Simulation summary

crystal, space group, system, method, remark, result
cubic hafnium(IV) carbide (HfC), Fm-3m, "vacancy-assisted rhenium migration, Hf-substitutional, in a pair with V_Hf, rich limits at Δμ_i = 0 or zero vacancy formation energy, whichever is reached first, without other compounds", optB86b-vdW on r²SCAN geometries, the same calculation in r2SCAN missed its lab check; a lower path may be missing; diffusion in real samples may be far faster, "activation energy of diffusion with equilibrium vacancies, Hf-rich 12.52 eV; activation energy of diffusion with equilibrium vacancies, C-rich 11.10 eV"
Si3H8 adsorbed on Si-terminated IrSi(011) (axes b < a < c) precovered with 2.5 CH2CHCH2 per nm², -, lateral cell area: 1.57 nm², optB88-vdW//rev-vdW-DF2, the same calculation in rev-vdW-DF2 missed its lab check on clean surfaces; it may split as it lands; an adsorbed state may be short-lived; it binds differently on the clean surface, ΔE_ads relative to the clean surface (positive = weaker adsorption) 0.04 eV
"Si(100)-(2×1):H,OH (one of each per dimer, OH at the same end of every dimer in a row)", -, "band of the symmetric Mo-O stretch of O bonded to Mo (one mode per cell) at the reacting site before the step O-H* + O-MoO2Cl* → (O)2MoO2* + HCl (earlier: MoO2Cl2 binds at O-H and loses Cl as HCl), A_cell = 1.2 nm²", DFT (PBEsol), another conformer than in r2SCAN+rVV10, harmonic frequency 999 cm⁻¹
amorphous gallium zinc oxide with an atomic Ga:Zn ratio of 2:1, -, "Ga atom (bonded to 4 O; 3.12 Å from the defect) at an O vacancy with one H 2.3 Å away (charge -1; as H on metal; the missing O was bonded to 2 Ga and 1 Zn; the metals nearest to the vacant site are Zn at 1.2 Å, Ga at 1.7 Å, Ga at 2.5 Å, Ga at 3.0 Å and Ga at 3.1 Å)", HSE06 on r²SCAN geometries, such values missed their lab check; a learned potential made the glass; metals trap two of the electrons, NQCC C_Q for Ga-71 17.0 MHz
the aqueous cleavage of the Ge-Si bond of GeH2(SiH3)-SiH3 (a cluster model of SiGe) by F⁻, -, "no further explicit waters, etchant at 1 mol/L, direct path with no adduct", DLPNO-CCSD(T)/CBS//B3LYP-D4 plus ωB97M-V/SMD solvation, "this method missed its lab check; with so few waters the separated reactants lie too high, so the etchant seems too reactive", "ΔG of the reactant complex vs. separated reactants (25 °C) 17.7 kJ/mol; product-complex free energy at 25 °C, referenced to the free reactants 97.0 kJ/mol"
amorphous gallium zinc oxide with an atomic Ga:Zn ratio of 1:2, -, "Zn atom (with a share of the trapped electrons; neighbours O at 1.94 and 1.94 Å; nearest metal Ga at 2.47 Å; 1.29 Å from the defect) at an O vacancy (charge 0; the missing O was bonded to 1 Ga and 2 Zn; nearest metals Zn at 1.3 Å, Ga at 1.6 Å, Zn at 2.2 Å, Zn at 3.4 Å and Ga at 3.4 Å)", LAK on r²SCAN geometries, such values missed their lab check; a learned potential made the glass, ⁶⁷Zn NMR quadrupolar coupling parameter C_Q 42.5 MHz; η_Q 0.35
reaction Ni(CH2CHCH2)(Cp)* → Ni(cyclo[CCHCHCHCH])(CH2CHCH2)* + H* on Al/Ni-terminated NiAl(110) precovered with 12.8 Al per nm², -, lateral cell area: 0.94 nm², harmonic transition-state theory on rev-vdW-DF2, "this method missed its lab check on clean surfaces' barriers; the surface itself rearranges; an adsorbate's ring lies on the surface, and has nearly left its metal; an adsorbed state may be short-lived; a lower path, on which other bonds change too, may exist", "log10 of the site-normalized backward rate constant in s⁻¹ at unit coverages, 300 °C -5.9"
β-Si3N4(0001) surface with 6.0 Si-H and 6.0 NH groups per nm², -, "etch step (*N)2(*NH)SiH + HF(g) + H2O(g) → (*N)(*NH)SiHF + *NH + H2O(g) (HF breaking the Si-N back bond (to *N), with H2O as the proton's relay), 1.50 nm² slab model", RPBE//r²SCAN+rVV10, r2SCAN+rVV10 missed its lab check on barriers, energy barrier from the adsorbed reactants to the transition state 0.93 eV; barrier height relative to the separated reactants 0.61 eV; reverse barrier from the adsorbed products 0.10 eV
gaseous GeMe(OMe)3, -, name: trimethoxy(methyl)germane, binary-encounter-Bethe (BEB) theory on Hartree-Fock orbitals with an ωB97M-V threshold, this method missed its lab check, σ_max (total electron-impact ionization) 18.1 Å²
α-cristobalite SiO2(101) with a single-silanol density of 4.9 nm⁻², -, "band of the bend of OH bonded to Hf and Si (one mode per cell) at the reacting site before the step O-HfI3* + H → O-HfI2* + HI (earlier: HfI4 binds at O-H and loses I as HI), A_cell = 1.6 nm²", r²SCAN+rVV10, such values missed their lab check in r2SCAN+rVV10, harmonic frequency 1153 cm⁻¹; harmonic vibrational frequency upon H-to-D isotopic substitution 873 cm⁻¹
ferroelectric orthorhombic hafnium(IV) oxide, -, "substitutional strontium on the hafnium site, net magnetization 1 μB (q = +1), 0 μB (q = 0)", r²SCAN + one-dimensional multiphonon theory with HSE06 coupling, "the same atoms are lower as another defect; from an extrapolated curve; such values missed their lab check badly, and real capture can be far faster", "σ_p (direct multiphonon, 300 K, q = 0) 2.9e-17 cm²"
transition state 1 in the aqueous-phase Mo–O scission of the MoO3 model cluster MoO2(OH)-OMoO2OH by H3PO4, -, "2 further explicit waters, etchant at 1 mol/L, a path on which the metal first binds the new group; at this point: Mo-O forms and H transfer", ωB97M-V/SMD//B3LYP-D4, -, Mo(central)–O(leaving) Wiberg index 0.61; IAO-derived charge of the molybdenum center 1.88 e; IAO-derived partial atomic charge on the O being displaced -0.76 e; Wiberg bond index (WBI) for the incipient Mo–O bond 0.13
Rh(CH2CHCHCH2) adsorbed on Rh(100), -, -, rev-vdW-DF2, this method missed its lab check, "formation energy (reference species: Rh(s), CH4(g), H2(g)) 3.01 eV"
the gas-phase reaction Mo(CO)5(PF3) → Mo(CO)4(PF3) + CO, -, -, ωB97M-V//PBE0-D3(BJ), this method missed its lab check, "reaction Gibbs energy, Δ_rG, at T = 500 K and p = 1 bar 77 kJ/mol; reaction Gibbs energy, Δ_rG, at T = 700 K and p = 1 bar 44 kJ/mol"
atomic H adsorbate on Si-terminated TaSi2(10-12) with a preadsorbed Si density of 11.8 per nm², -, lateral cell area: 1.53 nm², rev-vdW-DF2, -, "Bader charge on the adsorbate (net) -0.61 e; work function change upon adsorption, ΔΦ -0.10 eV; ω_max of the adsorbate (harmonic) 2058 cm⁻¹"
diamond-cubic germanium, -, "antimony–vacancy pair (E center), at the measured lattice, charge -1, spin 1, about C3v symmetry, nucleus: Ge with 4 Ge at 2.45 to 2.48 Å, 4.26 Å from the atom with the most spin, mean of 6 alike", DD-PBE0 on HSE06 geometries, the ground state is unsure; probably depends on the cell's size; the isotropic part lacks core polarization, isotropic hyperfine coupling A_iso of the ⁷³Ge nucleus -2.37 MHz; ⁷³Ge dipolar hyperfine constant T (A∥ = a_iso + 2T) -0.99 MHz
hafnon (hafnium(IV) silicate), -, "substitutional yttrium on the hafnium site complexed with substitutional yttrium on the hafnium site, charge 0, spin 1, about C2h symmetry, nucleus: Hf with 8 O at 2.10 to 2.30 Å, 4.14 Å from the atom with the most spin, mean of 2 alike", r²SCAN on HSE06 geometries, -, local spin population from Voronoi analysis -0.001 electrons
a-InGaZnO (In:Ga:Zn = 3:2:1), -, "H atom (of a hydroxyl; nearest O at 0.973 and 2.31 Å; its O has Ga at 2.10 Å (which has 5 O), In at 2.14 Å (5 O), In at 2.33 Å (6 O)) at interstitial H (charge -1; as a hydroxyl; nearest metals Ga at 2.6 Å, In at 2.7 Å, In at 2.8 Å, In at 3.0 Å and In at 3.4 Å)", LAK on r²SCAN geometries, "such values missed their lab check, which had only other elements; a learned potential made the glass; it may ionize in a larger cell; metals trap two of the electrons, and in HSE06 such forms are almost never as stable as charge +1", ²H quadrupole coupling constant C_Q 0.275 MHz; η_Q 0.03
an N vacancy near the interface of pseudomorphic Al0.5Ga0.5N on GaN(0001), -, "4.1 Å into the Al0.5Ga0.5N from interface 2, the N face, (000-1), of GaN against Al0.5Ga0.5N, at a site bonded to 2 Al + 2 Ga", HSE06 hybrid DFT, one site in one model; one charge is only metastable; this method missed its lab check, "E_t − E_v (0/-1), GaN 3.37 eV; energy from the 0/-1 defect transition level up to the GaN CBM -0.16 eV; E_t − E_v (0/-1), Al0.5Ga0.5N 3.80 eV; energy from the 0/-1 defect transition level up to the Al0.5Ga0.5N CBM 0.35 eV"
zinc blende gallium monophosphide, -, "substitutional copper on the gallium site, charge -1, spin 1/2, about C1 symmetry, nucleus: Ga with 4 P at 2.36 to 2.38 Å, 3.75 Å from the atom with the most spin, mean of 2 alike", HSE06 hybrid DFT, the isotropic part lacks core polarization, "isotropic hf interaction constant a of ⁶⁹Ga 25.0 MHz; b(⁶⁹Ga) (axial hf term, A∥ = a + 2b) 6.28 MHz"
clean (10-10) surface of AlN, -, "C atom (in C2H6N; bonded to 3 H and N; C-N 1.42 Å) of the adsorbed product of the step Ti(NMe2)4 → Ti(NMe2)3* + NMe2*, coverage = 1.08/nm2", r²SCAN ΔSCF on r²SCAN+rVV10 geometries, "its lab check passed, but had no case like this; the product may have lower forms", "C 1s binding energy (referenced to the vacuum level of the adsorbate-free surface, calibrated to one measured line) 290.58 eV"
amorphous In-Ga-Zn oxide (In:Ga:Zn = 1:1:4), -, "O atom (neighbours Zn at 1.94 Å (which has 5 O), Zn at 2.02 Å (4 O), In at 2.08 Å (5 O), Zn at 2.19 Å (4 O); 2.21 Å from the defect) at an O vacancy with one H 4.2 Å away (charge -1; as H on metal; the missing O was bonded to 1 In and 3 Zn; the metals nearest to the vacant site are Ga at 1.5 Å, In at 1.8 Å, Zn at 2.5 Å, Zn at 2.6 Å and Zn at 3.3 Å)", HSE06 ΔSCF on r²SCAN geometries, "not checked against measurements; a learned potential made the glass; metals trap two of the electrons, and in HSE06 such forms are almost never as stable as charge +1; without the cell's charged background, about 0.2 eV higher per unit of positive charge", ΔBE(O 1s) relative to the O mean in the defect-free film -1.47 eV
zinc blende indium monophosphide, F-43m, "substitutional manganese on the indium site, charge -1, spin 5/2, about Td symmetry, nucleus: P with 4 In at 2.56 Å, 10.55 Å from the atom with the most spin, mean of 12 alike", PBEsol on HSE06 geometries, -, local spin population from Voronoi analysis 0.002 electrons
sinoite (disilicon dinitride oxide), -, "substitutional germanium on the silicon site, net magnetization 1 μB (q = -1), 0 μB (q = -2)", HSE06 hybrid DFT, one charge is never the lowest (negative U); it has rearranged away from the named sites; the same atoms are lower as another defect, (-1/-2) charge transition level above the VBM 4.97 eV; (-1/-2) charge transition level below the CBM 1.62 eV
aqueous [Pt(NH3)2(OH)4] complex, -, S = 0 state in an octahedral environment, B3LYP-D4/C-PCM with no outer waters, -, highest harmonic frequency 3780 cm⁻¹
amorphous gallium zinc oxide with an atomic Ga:Zn ratio of 1:5, -, "Zn atom (with a share of the trapped electrons; neighbours O at 2.03, 2.05 and 2.05 Å; nearest metal Zn at 2.54 Å; 1.27 Å from the defect) at an O vacancy (charge 0; the missing O was bonded to 4 Zn; nearest metals Zn at 1.3 Å, Zn at 1.7 Å, Zn at 1.8 Å, Zn at 2.9 Å and Zn at 3.5 Å)", LAK on r²SCAN geometries, such values missed their lab check; a learned potential made the glass, ⁶⁷Zn NMR quadrupolar coupling parameter C_Q 16.4 MHz; η_Q 0.53
SiO2 on Si0.5Ge0.5(001) strained to Si, -, "Si dangling bond (backed by two Si and one Ge, a centre of the Pb family) near the interface, 0.9 Å into the Si0.5Ge0.5 from interface 1, total charge 0, reaction: Si• + HCl → Si-Cl + H", r²SCAN+rVV10, "one path at one site in one model; a route with other bond changes is lower; the released atom ends up bonded, not free; not checked against measurements", energy barrier from the initial state to the transition state 0.62 eV
a-InGaZnO (In:Ga:Zn = 4:1:1), -, "Ga atom (neighbours O at 1.83, 1.89 and 1.91 Å; H at 1.60 Å; nearest metal Zn at 2.84 Å; 1.6 Å from the defect) at interstitial H (charge -1; as H on metal; nearest metals Ga at 1.6 Å, Zn at 1.8 Å, In at 2.5 Å, Zn at 2.7 Å and Ga at 3.1 Å)", r2SCAN meta-GGA, "not checked against measurements; a learned potential made the glass; usually not the lowest form at this charge; includes a lasting rearrangement of the glass; without the cell's charged background, about 0.2 eV higher per unit of positive charge; with the core hole its sign may differ", Ga 1s XPS binding energy shift (initial-state approximation) referenced to the mean of all Ga sites in the defect-free film 0.19 eV; initial-state Ga 1s core-level binding energy shift relative to the same atom in the defect-free structure 0.08 eV
amorphous In-Ga-Zn oxide (In:Ga:Zn = 5:1:6), -, "O atom (neighbours Zn at 1.89 Å (which has 4 O), Ga at 1.95 Å (5 O), In at 2.14 Å (5 O); 2.35 Å from the defect) at interstitial H (charge -1; as H on metal; nearest metals Zn at 1.6 Å, In at 2.0 Å, Zn at 2.4 Å, Zn at 2.6 Å and Zn at 3.2 Å)", LAK on r²SCAN geometries, such values missed their lab check; a learned potential made the glass; usually not the lowest form at this charge; includes a lasting rearrangement of the glass, nuclear quadrupole coupling constant C_Q of ¹⁷O 3.77 MHz; η_Q 0.64
Pr-substituted polar orthorhombic ZrO2 with Pr on 12.5% of cation sites and 3.12% of the O sites vacant to compensate it, -, "relaxed lattice parameters and positions (zero stress), one Zr28Pr4O62 SQS, no configurational averaging", r²SCAN+rVV10, the polar phase is strongly distorted, "average low-frequency dielectric constant at constant strain 29.9; ε_11^S (static, a = long axis) 23.3; static relative permittivity ε_r along the b axis at constant strain 30.5; low-frequency dielectric constant along [001], the polar axis, at constant strain 35.9"
corundum (aluminum(III) oxide), -, "substitutional germanium on the aluminum site, net magnetization 1 μB (q = 0), 0 μB (q = -1)", HSE06 hybrid DFT, one charge is never the lowest (negative U); such values missed their lab check, "spectral width of the emission at T = 0 K (e⁻ capture, initial q = 0) 0.79 eV; luminescence band width at 0 K for capture of a hole by the defect with charge -1 0.73 eV"
trigonal niobium subnitride (Nb2N), P-31m, "one C atom captured by the N monovacancy, lowest-energy N site, C coordinated to 6 Nb", RPBE on rescaled r²SCAN geometries, "not checked against measurements; the lowest interstitial has a host atom off its site, which may take a high barrier to reach; in the undisturbed crystal it would dissolve less, bind to vacancies more strongly and perhaps move faster", "binding energy of interstitial carbon to the vacancy excluding ZPE (positive for attraction) 1.93 eV; trapping energy of interstitial carbon at the vacancy (positive if trapping is favourable, including r2SCAN zero-point energy) 1.93 eV"